dissociation of adsorbed HBr into adsorbed Br and adsorbed H on the Si-terminated (111) surface of C54 TiSi2 / optB88-vdW//rev-vdW-DF2 (remark: the same calculation in rev-vdW-DF2 missed its lab check; the saddle is mainly another motion than the bond's breaking) / activation barrier from the adsorbed reactant 0.01 eV / energy of the transition state relative to the gas-phase reactant -0.29 eV
the reaction TiCpCl2* → TiCpCl* + Cl* on Al-terminated Al3Ti(110) / optB88-vdW//rev-vdW-DF2 (remark: the same calculation in rev-vdW-DF2 missed its lab check) / activation barrier from the adsorbed reactant 0.31 eV
formation of Ru* and F* from RuF* on the Ru(0001) surface with O preadsorbed at an areal density of 11.8 nm⁻², 1.02 nm² of surface per periodic cell / rev-vdW-DF2 (remark: this method missed its lab check on clean surfaces' barriers; the top lies below the separated reactants or products) / activation barrier from the adsorbed reactant 0.96 eV / energy of the transition state less that on the clean surface, both relative to the gas 0.96 eV
reaction Co(Me-amd)* → Co(CH3NC(CH3)NCH2)* + H* on Al/Co-terminated CoAl(110), Me-amd: N,N'-dimethylacetamidinate / optB88-vdW//rev-vdW-DF2 (remark: the same calculation in rev-vdW-DF2 missed its lab check) / activation barrier from the adsorbed reactant 0.39 eV
CH3CH2CH2* → CH3CHCH2* + H* on Mo(111) / rev-vdW-DF2 (remark: this method missed its lab check) / activation barrier from the adsorbed reactant 0.39 eV
the reaction cyclo[CH2CH2CH2CH2CHCH]* → cyclo[CH2CH2CH2CHCHCH]* + H* on Co(0001) / optB88-vdW//rev-vdW-DF2 (remark: the same calculation in rev-vdW-DF2 missed its lab check) / activation barrier from the adsorbed reactant 0.30 eV / energy of the transition state relative to the gas-phase reactant -0.69 eV
SiIN(CH3)2* dissociation to N(CH3)2* + SiI* on TaSi2(10-12)-Si / RPBE//rev-vdW-DF2 / activation barrier from the adsorbed reactant 0.37 eV
CHNH2* → CNH2* + H* on the Al-terminated Al3Ta(110) surface / optB88-vdW//rev-vdW-DF2 (remark: the same calculation in rev-vdW-DF2 missed its lab check) / activation barrier from the adsorbed reactant 0.90 eV
Ir(CH2CHCH2)(CH2CCH2)(a) → Ir(CH2CHCH2)(a) + CH2CCH2(a) on the iridium (111) surface / RPBE//rev-vdW-DF2 / activation barrier from the adsorbed reactant 0.22 eV
reaction SiO* → O* + Si* on Si-terminated Mo5Si3(110) / r2SCAN+rVV10//rev-vdW-DF2 (remark: the same calculation in rev-vdW-DF2 missed its lab check) / activation barrier from the adsorbed reactant 0.44 eV / energy of the transition state relative to the gas-phase reactant -2.18 eV
elementary step CH3CH2CH2N(CH3)CH3* + * → CH3CHCH2N(CH3)CH3* + H* on θ-CuAl2(001) with Al termination / r2SCAN+rVV10//rev-vdW-DF2 (remark: the same calculation in rev-vdW-DF2 missed its lab check) / activation barrier from the adsorbed reactant 1.27 eV / energy of the transition state relative to the gas-phase reactant 0.15 eV
Ta(HF)(NH)F3* dissociation into Ta(NH)F3* + HF* on the nitrogen-terminated (10-11) surface of ε-TaN / rev-vdW-DF2 (remark: this method missed its lab check; a reactant or product has no intact minimum) / activation barrier from the adsorbed reactant 0.74 eV
the reaction CH3NCH2* → CH3NCH* + H* on Al/Rh-terminated RhAl(110) / r2SCAN+rVV10//rev-vdW-DF2 (remark: the same calculation in rev-vdW-DF2 missed its lab check) / activation barrier from the adsorbed reactant 0.15 eV / energy of the transition state relative to the gas-phase reactant -1.32 eV
reaction Ru(Me-amd)(CO)2* → Ru(CO)2* + Me-amd* on Ru/Si-terminated CsCl-type RuSi(110), Me-amd: N,N'-dimethylacetamidinate / rev-vdW-DF2 (remark: this method missed its lab check; the saddle has no imaginary mode on a rigid slab; the surface itself rearranges) / activation barrier from the adsorbed reactant 0.61 eV
the reaction SiCl3CH3* → SiCl2CH3* + Cl* on Cu(111) / rev-vdW-DF2 (remark: this method missed its lab check) / activation barrier from the adsorbed reactant 0.85 eV / energy of the transition state relative to the gas-phase reactant 0.44 eV
the reaction chain-C6* → CCCCC* + C* on Al/Ni-terminated NiAl(110), chain-C6: a chain of bare carbon atoms / optB88-vdW//rev-vdW-DF2 (remark: the same calculation in rev-vdW-DF2 missed its lab check) / activation barrier from the adsorbed reactant 1.44 eV